Computed values

alpha-quartz SiO2 (P3221), interstitial Si, net spin 1 μB at charge +3 and 0 μB at charge +2
functional: HSE06 hybrid DFT
remark: one charge is never the lowest (negative U); an unsure charge correction
configuration coordinate displacement ΔQ for the +3/+2 transition: 3.59 amu^½ Å
maximum atomic displacement between charge states +3 and +2: 0.29 angstrom

monoclinic zirconia (P2_1/c), aluminum-for-zirconium substitution (Al_Zr), net spin 1 μB at charge 0 and 0 μB at charge -1
functional: DD-r2SCAN
remark: the same atoms are lower as another defect
configuration coordinate displacement ΔQ for the 0/-1 transition: 2.84 amu^½ Å
maximum atomic displacement between charge states 0 and -1: 0.25 angstrom

hexagonal gallium nitride, silicon-vacancy pair (Si_Ga–V_N), net spin 1 μB at charge +3 and 0 μB at charge +2, in a metastable form at charge +2
functional: r2SCAN meta-GGA
remark: one charge is never the lowest (negative U); the pair isn't bound at some charges; one charge would lose its carrier to a band
configuration coordinate displacement ΔQ for the +3/+2 transition: 3.52 amu^½ Å
maximum atomic displacement between charge states +3 and +2: 0.23 angstrom

monoclinic hafnium oxide, beryllium-for-hafnium substitution (Be_Hf), net spin 1 μB at charge -1 and 0 μB at charge -2
functional: DD-r2SCAN
remark: it has rearranged away from the named sites; one charge is never the lowest (negative U)
configuration coordinate displacement ΔQ for the -1/-2 transition: 3.22 amu^½ Å
maximum atomic displacement between charge states -1 and -2: 0.19 angstrom

4H-silicon carbide, nickel-for-silicon substitution (Ni_Si), on the hexagonal site of Si, net spin 2 μB at charge 0 and 3 μB at charge -1
functional: r2SCAN meta-GGA
configuration coordinate displacement ΔQ for the 0/-1 transition: 0.65 amu^½ Å
maximum atomic displacement between charge states 0 and -1: 0.05 angstrom

β-Si3N4 (P63/m), vacancy of Si, net spin 2 μB at charge 0 and 1 μB at charge -1
functional: HISS
configuration coordinate displacement ΔQ for the 0/-1 transition: 1.00 amu^½ Å
maximum atomic displacement between charge states 0 and -1: 0.10 angstrom

α-alumina (R-3c), aluminum-site vacancy (V_Al), net spin 3 μB at charge +2 and 2 μB at charge +1
functional: DD-r2SCAN
remark: the same atoms are lower as another defect
configuration coordinate displacement ΔQ for the +2/+1 transition: 1.60 amu^½ Å
maximum atomic displacement between charge states +2 and +1: 0.17 angstrom

diamond cubic silicon (Fd-3m), carbon-zinc pair (C_Si–Zn_Si), net spin 2 μB at charge 0 and 1 μB at charge -1
functional: HISS
remark: the spin is unsure
configuration coordinate displacement ΔQ for the 0/-1 transition: 1.61 amu^½ Å
maximum atomic displacement between charge states 0 and -1: 0.11 angstrom

silicon substituted for carbon near the interface of SiO2 with the (11-20) face of 4H-SiC, 3.7 Å into the 4H-SiC from interface 2, at a site bonded to 4 Si
functional: HSE06 hybrid DFT
remark: one site in one model; includes a wider rearrangement of the stack; not converged with the cell's size; its depth differs with its charge; this method missed its lab check; includes rebonding
configuration coordinate displacement ΔQ for the +2/0 transition: 17.2 amu^½ Å

zinc-blende SiGe, interstitial vanadium, an ordered alloy, net spin 2 μB at charge +1 and 1 μB at charge 0, in a metastable form at charge +1
functional: DD-r2SCAN
remark: the spin is unsure
configuration coordinate displacement ΔQ for the +1/0 transition: 1.62 amu^½ Å
maximum atomic displacement between charge states +1 and 0: 0.08 angstrom

β-Ga2O3 (C2/m), Tc on Ga's site, on the Ga site with 6 O neighbours at a mean 2.00 Å, net spin 1 μB at charge +3 and 2 μB at charge +2, in a metastable form at charge +3
functional: HSE06 hybrid DFT
configuration coordinate displacement ΔQ for the +3/+2 transition: 2.37 amu^½ Å
maximum atomic displacement between charge states +3 and +2: 0.13 angstrom